DFT results

| Formula | Symmetry | Theory | Remark | Mixing energy relative to TiO<sub>2</sub> and SnO<sub>2</sub> in the P6222 structure [meV/atom] |
|---|---|---|---|---|
| Ti2SnO6 | C222 | SevenNet-l3i5 (machine-learned potential) | doubtful: the cell and its end members may not have kept one structure | -27.10 |